Simulation summary

BN (F-43m), Be on B's site next to Be on B's site, charge 0, atom: Be with 4 N at 1.62 to 1.71 Å, part of the defect / DFT-r2SCAN (remark: the ground state's spin is unsure) / Bader charge of Be (ground state): 1.66 e